DFT results

The etch step (*O)3SiF + H2O(g) → (*O)2SiF(OH) + *OH (H2O breaking the Si-O back bond; biaxially strained by +2%) on α-cristobalite SiO2(101) with 4.9 single silanols per nm² (1.70 nm² cell) was studied in r2SCAN+rVV10, where its Si-O distance at the transition state (a bond that the reaction forms) equals 1.79 Å, its O-H distance at the transition state (a bond that the reaction forms) equals 1.28 Å, its scissile O–H bond length in the transition structure equals 1.15 Å, its scissile Si–O bond length in the transition structure equals 1.85 Å and its ν_imag(TS) (lower bound) equals 902 cm-1.
The etch step (*Si)(*SiF)SiF2 + H2O(g) → (*Si)SiF2(OH) + *SiHF (H2O breaking the Si-Si chain bond; once the site has reacted with 1 F2) on Si(110), with one F on each top Si atom (1.25 nm² cell) was studied in r2SCAN+rVV10, where its Si-O distance at the transition state (a bond that the reaction forms) equals 1.75 Å, its Si-H distance at the transition state (a bond that the reaction forms) equals 1.92 Å, its scissile O–H bond length in the transition structure equals 1.10 Å, its TS bond distance of the Si–Si bond cleaved in the reaction equals 3.26 Å and its ν_imag(TS) (lower bound) equals 604 cm-1.